Computed values

Within r2SCAN meta-GGA, SnPtO4 (Cmmm) is found to have a calculated smallest direct gap of 0.160 eV.
Neutral V_Al (next to 6 Al, 3 Ta and 3 W) in Ta2WAlC2 (P3m1) (48-atom supercell, referenced to the pure elements) was studied in MACE-MPA-0 (machine-learned potential), where its defect formation energy equals 2.6 eV.
Within HSE06 hybrid DFT, Pd_Nb in A15 niobium-tin (Pm-3n) (sublattice concentration 1/24) is found to have a substitution energy of -1.0 eV.
Within TASK, Mo_In in chalcopyrite silver indium selenide (sublattice concentration 1/8) is found to have a net spin moment of the cell of 1 μB and a largest spin moment on one atom of 0.955 μB.
Within BEEF-vdW, CuIn3(010) surface (P21/m) (15.8 Å thick film) (remark: doubtful: it includes the strain energy of another functional's geometry) is found to have a surface energy of 0.5 J/m².
Within HSE06 hybrid DFT, Heusler TiPd2Sn(110) surface (Fm-3m) (4.5 Å thick film) is found to have a density of states within about 0.2 eV of the Fermi level of 0.511 states/eV per atom.
Within WC, Mg_In in a sheet of InGaSeTe (sublattice concentration 1/9) (remark: doubtful) is found to have a work function of 5.0 eV.
Within DFT (PBEsol), ZrAuGe2 (P4/mmm) is found to have a density of states within about 0.4 eV of the Fermi level of 0.442 states/eV per atom.